BiAs7Se12 (Pm) / r2SCAN+D3(BJ) / theoretical energy band gap: 0.8 eV
Li3PO4 (Pnma), +2% biaxial strain in the (010) plane / DFT-HSE06 / theoretical energy band gap: 7.7 eV; vs expt.: unstrained Li3PO4 (γ, Pnma): band gap = 8.0 eV (single crystal)
stannite BeCu2SnS4 / DFT-HSE06 / theoretical energy band gap: 1.2 eV
C6H4BrNO (P21), at 4 GPa / HSE06+D3 / theoretical energy band gap: 2.5 eV
C18H14O2Se2 (P-1), pressure: 2 GPa / rVV10 / theoretical energy band gap: 0.4 eV
HfSnPtTe6 (P3m1), pressure: 4.5 GPa / HSEsol / theoretical energy band gap: 0.0 eV
Ti2Cu2GeSiSb2 (P-4m2), on the lattice of Zr2Cu2GeSiSb2 / PBEsol+DMFT / theoretical energy band gap: 0.0 eV
Ti2InN (R3m), (11-20) biaxial strain, ε = -4.5% / DFT-r2SCAN / theoretical energy band gap: 0.0 eV; vs expt.: unstrained Ti2InN (Cr2AlC type, P63/mmc): band gap = 0 eV (a metal, no gap)
rhombohedral Ba2BiSbO6, (0001) biaxial strain, ε = -0.5% / PBEsol+D3 / theoretical energy band gap: 1.9 eV
LiBSe2 (I-42d), uniaxial [001] strain of -0.5% / DFT-HSE06 / theoretical energy band gap: 2.8 eV
La (Im-3m), pressure: 2 GPa / rVV10 / theoretical energy band gap: 0.0 eV; vs expt.: La (γ, Im-3m) at ambient pressure: band gap = 0 eV (metallic, no gap)
Ti2VS2Se4 (P3m1), in the Nb2VS2Se4 lattice / HSE06+D3(BJ) / theoretical energy band gap: 0.0 eV